First-principles data

Task: estimate the PBE0-D3(BJ)//ωB97X-D3(BJ) result for the gas-phase dissociative ionization e⁻ + Sn(OH)(OiPr) → Sn(OiPr)⁺ + OH + 2 e⁻ (remark: not checked against measurements).
Answer: thermochemical onset at 0 K 10.29 eV

Task: estimate the r2SCAN-D4//ωB97X-D3(BJ) result for the gas-phase ion-pair formation e⁻ + Fe(dmbd) → Fe⁻ + dmbd⁺ + e⁻ (dmbd: 2,3-dimethylbutadiene) (remark: not checked against measurements).
Answer: thermochemical onset at 0 K 9.24 eV

Task: estimate the ωB97M-V//ωB97X-D3(BJ) result for the gas-phase dissociative ionization e⁻ + GeMe2(OH)2 → GeMe(OH)2 + CH3⁺ + 2 e⁻ (remark: not checked against measurements).
Answer: thermochemical onset at 0 K 13.15 eV

Q: What does B2GP-PLYP-D3(BJ)//ωB97X-D3(BJ) give for the gas-phase dissociative electron attachment e⁻ + AlH2(vinyl) → AlH(vinyl) + H⁻ (remark: not checked against measurements)?
A: The thermochemical onset at 0 K is 3.04 eV.

Task: estimate the r2SCAN-D4//ωB97X-D3(BJ) result for the gas-phase reaction e + CdBr → Cd⁺ + Br + 2e (remark: not checked against measurements).
Answer: thermochemical onset at 0 K 10.57 eV

Q: What does PBE0-D3(BJ)//ωB97X-D3(BJ) give for the gas-phase dissociative electron attachment e⁻ + MoBr2(CO)4 → MoBr(CO)4 + Br⁻ (remark: not checked against measurements)?
A: The thermochemical onset at 0 K is -0.72 eV.

Q: What does PBE0-D3(BJ)//ωB97X-D3(BJ) give for the gas-phase dissociative electron attachment e⁻ + GaMe(NMe2)2 → GaMe(NMe2)⁻ + NMe2 (remark: not checked against measurements)?
A: The thermochemical onset at 0 K is 1.86 eV.

Q: What does CCSD(T)//ωB97X-D3(BJ) give for the gas-phase electron-impact dissociative ionization e + SnBr3I → SnBr2I⁺ + Br + 2e (remark: not checked against measurements)?
A: The thermochemical onset at 0 K is 10.94 eV.

Q: What does B2GP-PLYP-D3(BJ)//ωB97X-D3(BJ) give for the gas-phase ion-pair formation e⁻ + GaH(NMe2)2 → Ga(NMe2)2⁺ + H⁻ + e⁻ (remark: not checked against measurements)?
A: The thermochemical onset at 0 K is 9.05 eV.

Task: estimate the B2GP-PLYP-D3(BJ)//ωB97X-D3(BJ) result for the gas-phase dissociative ionization e⁻ + GaMe2(tBu) → GaMe2⁺ + tBu + 2 e⁻ (remark: not checked against measurements).
Answer: thermochemical onset at 0 K 8.62 eV

Q: What does ωB97M-V//ωB97X-D3(BJ) give for the gas-phase dissociative ionization e⁻ + TaCl5(C2H4) → TaCl5 + C2H4⁺ + 2 e⁻ (remark: not checked against measurements)?
A: The thermochemical onset at 0 K is 10.55 eV.

Task: estimate the ωB97M-V//ωB97X-D3(BJ) result for the gas-phase dissociative electron attachment e⁻ + GaFCl → GaCl + F⁻ (remark: not checked against measurements).
Answer: thermochemical onset at 0 K -0.33 eV